formula	symmetry	case	method	result
bixbyite In2O3	Ia-3	F on O's site next to Mg on In's site, charge +1, spin 1/2, on the In site with 6 O at a mean 2.18 Å, about C1 symmetry, nucleus: In with 6 O at 2.13 to 2.30 Å, 4.83 Å from the atom with the most spin	HSE06 hybrid DFT	CQ(¹¹⁵In) -99.4 MHz; electric field gradient asymmetry parameter 0.88; spin density integrated over the atom's Voronoi cell 0.000 electrons; local s-channel spin population (PAW-sphere projection) -0.002 electrons; d-orbital spin population in the atom's PAW sphere 0.002 electrons
InGaZnO4	P2/m	F on O's site next to N on O's site, Ga and Zn ordered in rows, charge +1, spin 1/2, on the O site with 2 Ga and 2 Zn at a mean 2.03 Å and the O site with 3 In and 1 Zn at a mean 2.12 Å, about Cs symmetry, nucleus: In with 5 O at 2.10 to 2.20 Å and 1 F at 2.30 Å, 3.3 Å from the atom with the most spin	PBEsol on HSE06 geometries	CQ(¹¹⁵In) 177 MHz; spin density integrated over the atom's Voronoi cell -0.001 electrons